DFT-r2SCAN gives monoclinic scandium indium nitride (Sc5InN6) (space group #10) (remark: without LO-TO splitting) a top optical phonon of 653 cm⁻¹.
DFT-r2SCAN gives orthorhombic yttrium scandium nitride (YSc2N3) (space group #71) (at 6 GPa) (remark: without LO-TO splitting) a top optical phonon of 575 cm⁻¹.
GFN1-xTB (tight binding) predicts that orthorhombic Ga6P5As (space group #21) (remark: without LO-TO splitting) has a top optical phonon of 333 cm⁻¹.
DFT (LDA) gives rhombohedral SnGeSeTe (space group #160) (remark: without LO-TO splitting) a top optical phonon of 173 cm⁻¹.